Al2SeS (space group P-6m2), P-6m2 order with 0% unlike pairs by PBE+D3 (remark: doubtful: it includes the strain energy of another functional's geometry) => energy per atom referenced to the P-6m2-ordered phase with 33% unlike pairs -0.055 meV atom⁻¹
InTaScC (space group P-3m1), P3m1 order with 0% unlike pairs by SCAN (remark: doubtful: it includes the strain energy of another functional's geometry) => energy per atom referenced to the P-6m2-ordered phase with 33% unlike pairs 88.52 meV atom⁻¹
ordered GaSe<sub>0.5</sub>S<sub>0.5</sub> (space group P3m1), P3m1 order with 33% unlike pairs by optB88-vdW (remark: doubtful: it includes the strain energy of another functional's geometry) => energy per atom referenced to the P-6m2-ordered phase with 33% unlike pairs -0.385 meV atom⁻¹
TaAsCl (space group P-3m1) by DFT (LDA) (remark: doubtful: it includes the strain energy of another functional's geometry) => energy per atom referenced to the P-6m2-ordered phase with 33% unlike pairs -9.539 meV atom⁻¹